Calculated properties

At the HISS level, AlGa4N3P2 (1 0 0) (space group C2, No. 5) (7.7 Å slab) (remark: doubtful: the cells may differ in a second way, such as a distortion that only some of them made, so their differences needn't come from the stated change) shows an EA of 4.45 eV. At the optB86b-vdW level, BiScS3 (1 0 0) (space group P21/m, No. 11) (18.3 Å slab) shows an EA of 6.04 eV. At the GGA-PBEsol level, BiYO4 (0 0 1) (space group P2/c, No. 13) (10.9 Å slab) shows an EA of 6.31 eV. According to HSE, a (110) film of Ba2AuSb (about 12 Å thick (on the ordered crystal's own axes), with Bi for the outermost Sb) has an EA of 2.44 eV. According to r2SCAN+D4, In5AsSb4 (1 0 0) (space group I-4, No. 82) (10.2 Å slab) (remark: doubtful: the cells may differ in a second way, such as a distortion that only some of them made, so their differences needn't come from the stated change) has an EA of 3.90 eV. At the rev-vdW-DF2 level, Al2GaIn3N6 (1 0 0) (space group C2, No. 5) (5.0 Å slab) shows an EA of 4.53 eV. According to GGA-PBEsol, Cd4MgO5 (1 1 0) (space group I4/mmm, No. 139) (4.6 Å slab) has an EA of 4.58 eV. At the GGA-PBEsol level, WZnN2 (11-20) (space group P63/mmc, No. 194) (5.8 Å slab) shows an EA of 3.90 eV. According to r2SCAN+rVV10, PdNa2H6 (1 1 1) (space group Fm-3m, No. 225) (12.5 Å slab) has an EA of 2.53 eV. At the WC level, BiSrLi (1 0 0) (space group Pnma, No. 62) (4.0 Å slab) shows an EA of 1.85 eV. According to WC, a (010) film of KLi2Sb (about 14 Å thick (on the ordered crystal's own axes), with In for the outermost Li) has an EA of 3.42 eV. At the HSE level, InCdPS (11-20) (space group R3m, No. 160) (4.1 Å slab) shows an EA of 3.34 eV. At the r2SCAN+D4 level, an isolated sheet of AgNCO (space group P21/m, No. 11) (3 ML) shows an EA of 4.34 eV. According to r2SCAN+D3(BJ), an isolated sheet of Ga2TeSe (space group Pnma, No. 62) (1 ML) has an EA of 3.74 eV. At the LDA level, an isolated sheet of PtHf2Se4Te2 (space group Cm, No. 8) (1 ML) (remark: doubtful) shows an EA of 4.81 eV. According to HSE12, TaRb3Se2Po2 (1 1 0) (space group Fmm2, No. 42) (8.5 Å slab) has an EA of 2.71 eV.